baddeleyite-type HfO2, Al–Sr defect pair (AlHf–SrHf), net charge -3 e by r²SCAN (remark: such values missed their lab check) => initial-state O 1s core-level binding energy shift relative to the pristine crystal for an atom 1.0 Å from the defect center -1.67 eV, initial-state O 1s core-level binding energy shift relative to the pristine crystal for an atom 2.1 Å from the defect center -0.66 eV, initial-state O 1s core-level binding energy shift relative to the pristine crystal for an atom 2.3 Å from the defect center -0.73 eV, initial-state O 1s core-level binding energy shift relative to the pristine crystal for an atom 2.6 Å from the defect center -0.94 eV, oxygen 1s initial-state core-level shift (CLS) in binding energy with respect to the pristine crystal, for the one atom with the lower value among 2 inequivalent types 3.1 Å from the center of the defect -0.86 eV, initial-state chemical shift of the oxygen 1s binding energy, referenced to the perfect lattice, for the atom with the higher value of 2 distinct kinds lying 3.1 Å from the centre of the defect -0.79 eV
cubic Y2O3, Hf–Hf defect pair (HfY–HfY), 0 charge state, on the yttrium site with 6 oxygen neighbors between 2.25 and 2.33 Å by r²SCAN (remark: such values missed their lab check) => initial-state O 1s core-level binding energy shift relative to the pristine crystal for an atom 3.9 Å from the defect center 0.36 eV, initial-state O 1s core-level binding energy shift relative to the pristine crystal for an atom 4.2 Å from the defect center 0.14 eV, initial-state O 1s core-level binding energy shift relative to the pristine crystal for an atom 4.3 Å from the defect center 0.25 eV
monoclinic Ga2O3, Be–C defect pair (BeGa–CO), +1 charge state, on the oxygen site coordinated by 3 Ga at 1.84 to 1.94 Å and the gallium site coordinated by 4 O at 1.84 to 1.87 Å by r²SCAN (remark: such values missed their lab check) => initial-state O 1s core-level binding energy shift relative to the pristine crystal for an atom 3.6 Å from the defect center 0.22 eV, oxygen 1s initial-state core-level shift (CLS) in binding energy with respect to the pristine crystal, for the one atom with the lower value among 2 inequivalent types 3.7 Å from the center of the defect 0.50 eV, initial-state chemical shift of the oxygen 1s binding energy, referenced to the perfect lattice, for the atom with the higher value of 2 distinct kinds lying 3.7 Å from the centre of the defect 0.57 eV, initial-state O 1s core-level binding energy shift relative to the pristine crystal for an atom 3.8 Å from the defect center 0.53 eV, initial-state O 1s core-level binding energy shift relative to the pristine crystal for an atom 4.5 Å from the defect center 0.53 eV
m-ZrO2, Ge–Ti defect pair (GeZr–TiZr), net charge -2 e by r²SCAN (remark: such values missed their lab check) => initial-state O 1s core-level binding energy shift relative to the pristine crystal for an atom 4.4 Å from the defect center -0.57 eV, initial-state O 1s core-level binding energy shift relative to the pristine crystal for an atom 6.1 Å from the defect center -0.42 eV
tetragonal HfSiO4 [I41/amd], P–vacancy defect pair (PSi–VSi), net charge -3 e by r²SCAN (remark: such values missed their lab check) => initial-state O 1s core-level binding energy shift relative to the pristine crystal for an atom 3.0 Å from the defect center -2.48 eV, initial-state O 1s core-level binding energy shift relative to the pristine crystal for an atom 3.2 Å from the defect center 0.20 eV, initial-state O 1s core-level binding energy shift relative to the pristine crystal for an atom 3.5 Å from the defect center 0.32 eV, initial-state O 1s core-level binding energy shift relative to the pristine crystal for an atom 4.2 Å from the defect center -2.46 eV, initial-state O 1s core-level binding energy shift relative to the pristine crystal for an atom 4.7 Å from the defect center 0.33 eV
HfZrO4 [Pc], N–Sr defect pair (NO–SrHf), ferroelectric orthorhombic phase with alternating (001) planes of Hf and Zr, q = +1, at the O site neighboring 2 Hf at 2.04–2.13 Å and 1 Zr at 2.17 Å by r²SCAN (remark: such values missed their lab check) => initial-state O 1s core-level binding energy shift relative to the pristine crystal for an atom 4.3 Å from the defect center 0.44 eV, initial-state O 1s core-level binding energy shift relative to the pristine crystal for an atom 4.9 Å from the defect center 0.36 eV
α-Al2O3 [R-3c], Ca on Al's site next to F on O's site, charge 0 by r²SCAN (remark: such values missed their lab check) => oxygen 1s initial-state core-level shift (CLS) in binding energy with respect to the pristine crystal, for the one atom with the lower value among 2 inequivalent types 2.4 Å from the center of the defect -0.60 eV, initial-state chemical shift of the oxygen 1s binding energy, referenced to the perfect lattice, for the atom with the higher value of 2 distinct kinds lying 2.4 Å from the centre of the defect -0.42 eV, oxygen 1s initial-state core-level shift (CLS) in binding energy with respect to the pristine crystal, for the one atom with the lower value among 2 inequivalent types 2.6 Å from the center of the defect -0.80 eV, initial-state chemical shift of the oxygen 1s binding energy, referenced to the perfect lattice, for the atom with the higher value of 2 distinct kinds lying 2.6 Å from the centre of the defect 0.42 eV, initial-state O 1s core-level binding energy shift relative to the pristine crystal for an atom 2.7 Å from the defect center -0.82 eV, initial-state O 1s core-level binding energy shift relative to the pristine crystal for an atom 2.8 Å from the defect center 0.25 eV
α-quartz SiO2, Al–K defect pair (Al_Si–K_i), net charge 0 e by r²SCAN (remark: such values missed their lab check) => initial-state O 1s core-level binding energy shift relative to the pristine crystal, averaged over 2 atoms at 3.0 Å from the defect center (higher value of 2 inequivalent site types at that distance) 0.07 eV, initial-state O 1s core-level binding energy shift relative to the pristine crystal for an atom 3.3 Å from the defect center 0.19 eV, initial-state O 1s core-level binding energy shift relative to the pristine crystal for an atom 3.6 Å from the defect center 0.45 eV, initial-state O 1s core-level binding energy shift relative to the pristine crystal for an atom 3.7 Å from the defect center 0.51 eV, initial-state O 1s core-level binding energy shift relative to the pristine crystal for an atom 3.8 Å from the defect center 0.50 eV, initial-state Si 2p core-level binding energy shift relative to the pristine crystal for an atom 4.0 Å from the defect center -0.65 eV
hexagonal La2O3 [P-3m1], Zr–vacancy defect pair (ZrLa–VLa), net charge -2 e by r²SCAN (remark: such values missed their lab check) => oxygen 1s initial-state core-level shift (CLS) in binding energy with respect to the pristine crystal, for the one atom with the lower value among 2 inequivalent types 3.7 Å from the center of the defect -0.46 eV, initial-state chemical shift of the oxygen 1s binding energy, referenced to the perfect lattice, for the atom with the higher value of 2 distinct kinds lying 3.7 Å from the centre of the defect -0.25 eV, initial-state O 1s core-level binding energy shift relative to the pristine crystal for an atom 3.8 Å from the defect center 0.20 eV, initial-state O 1s core-level binding energy shift relative to the pristine crystal for an atom 4.1 Å from the defect center -0.16 eV, initial-state O 1s core-level binding energy shift relative to the pristine crystal for an atom 4.2 Å from the defect center -0.55 eV, oxygen 1s initial-state core-level shift (CLS) in binding energy with respect to the pristine crystal, for the one atom with the lower value among 2 inequivalent types 4.7 Å from the center of the defect -0.39 eV
rutile GeO2, Sb–vacancy defect pair (SbGe–VGe), net charge -3 e by r²SCAN (remark: such values missed their lab check) => ΔEB(O 1s) relative to the perfect crystal (initial state, mean of 2 atoms 1.4 Å from the defect centre) -2.21 eV, ΔEB(O 1s) relative to the perfect crystal (initial state, mean of 2 atoms 2.4 Å from the defect centre) -2.41 eV, ΔEB(O 1s) relative to the perfect crystal (initial state, mean of 2 atoms 2.5 Å from the defect centre) -0.54 eV, ΔEB(O 1s) relative to the perfect crystal (initial state, mean of 2 atoms 3.1 Å from the defect centre) -2.84 eV, initial-state Ge 2p core-level binding energy shift relative to the pristine crystal for an atom 3.1 Å from the defect center -1.08 eV, ΔEB(O 1s) relative to the perfect crystal (initial state, mean of 2 atoms 3.2 Å from the defect centre) -0.58 eV
zircon (ZrSiO4), La–P defect pair (LaZr–PSi), net charge -2 e by r²SCAN (remark: such values missed their lab check) => initial-state chemical shift of the oxygen 1s binding energy, referenced to the perfect lattice, for the atom with the higher value of 2 distinct kinds lying 4.6 Å from the centre of the defect -0.69 eV